Q: What does HSE06-D3(BJ)//r2SCAN+rVV10 give for the reaction Hf* + 4 Cl* + 4 HNMe2(g) → Hf vacancy + Hf(NMe2)4(g) + 4 HCl(g) at a top Hf atom (originally bonded to 4 O and 3 Cl) on Cl-terminated m-HfO2(-111) (9.2 Cl nm⁻²) (1.31 nm² slab cell) (remark: r2SCAN+rVV10 missed its lab check on which materials etch; includes the strain of a crowded layer; may include a rearrangement of the surface)?
A: The overall reaction energy, normalized per atom removed is 5.89 eV.

Q: What does DD-r2SCAN give for a Zn_Ga-Zn_Ga pair in InGaZnO4 in P2/m, No. 10 (ordered cations, ground-state configuration in each charge state) (remark: the supercell may bias an open shell's anisotropy; not checked against measurements)?
A: The slope of defect formation energy vs. (001) biaxial tensile strain, charge state +1, Fermi level at VBM is -52 meV/% and the strain coefficient of the formation energy for uniaxial stress along [100], tension positive, charge state q = +1, E_F = VBM is -4 meV/%.

Q: What does PBEsol on r2SCAN geometries give for one impact of a neutral 5 eV H atom on rearranged form of amorphous SiO2 with F (incident along the normal, on a line that passes 0.56 Å from F 1.4 Å below the top and 0.92 Å from Si 2.3 Å below the top, slab at 0 K, at the moment of the greatest force on the projectile) (remark: not checked against measurements; one trajectory, not a mean; a learned potential made the glass)?
A: The potential energy V (zero for the slab at rest with the projectile far away) is 3.32 eV.

Q: What does optB88-vdW//r2SCAN+rVV10 give for the reaction [C2H3O2]* + WCl5 → Cl* + [C2H3O2]WCl4* at a full inhibitor layer of acetic acid (bound by AcOH + OH* → C2H3O2* + H2O; 5.4 per nm²), less one molecule per cell, on amorphous Al2O3 with 7.2×10¹⁴ OH/cm² (in-plane cell area 1.11 nm²) (remark: not checked against measurements; one patch of a glass that a learned potential made; the reference layer relaxed to a lower form; the slab has a lower form)?
A: The ΔE_rxn (separated reactants → adsorbed products) is -0.53 eV.

Q: What does transition-state theory on r2SCAN+rVV10 give for the etch step (*Ge)SiCl3 + Cl(g) → *Ge• + SiCl4(g) (Cl• breaking the last Si-Ge back bond, from the Si side; once the site has reacted with 2 Cl2; Ge in place of two of the site's Si neighbours) on Si(100)-(2×1):Cl with one Cl on each dimer atom (1.18 nm² slab cell) (remark: this method missed its lab check on barriers; includes the strain of a crowded layer; semilocal DFT tends to lower or remove radicals' barriers; without the halogen atom's spin-orbit coupling)?
A: The log10 of the rate per empty site in s⁻¹ for gas-phase reactant at 1 Torr crossing the barrier at 25 °C is 3.9, the log10 of the rate per empty site in s⁻¹ for gas-phase reactant at 1 Torr crossing the barrier at 250 °C is 4.2 and the log10 of the rate per empty site in s⁻¹ for gas-phase reactant at 1 Torr crossing the barrier at 600 °C is 4.4.

Task: estimate the RPBE//rev-vdW-DF2 result for the reaction CH3C(CH2)C(CH3)CH3* → dmbd* + H* on Ru(10-15) (dmbd: 2,3-dimethylbutadiene).
Answer: activation energy from the adsorbed reactant 0.07 eV